According to DD-PBE0 on HSE06 geometries, a S–S defect pair (S_C–S_C) in cubic diamond (C) (charge +1, spin 1/2, about C2h symmetry, nucleus: C with 4 C at 1.51 to 1.56 Å, 2.56 Å from the atom with the most spin, mean of 4 alike) has an isotropic ¹³C hyperfine coupling a of 9.59 MHz, an axial ¹³C hyperfine coupling b (A∥ = a + 2b) of 1.64 MHz and a net spin on the atom (in its Voronoi cell) of 0.013 electrons. According to r²SCAN, La on Hf's site next to interstitial H in HfO2 in Pca21 (charge -2, C1 symmetry, local vibrational mode: the highest of 3) has an isotope shift of the harmonic wavenumber (D in place of the defect's H) of -421.8 cm-1 and a harmonic H/D wavenumber ratio (D in place of the defect's H) of 1.397.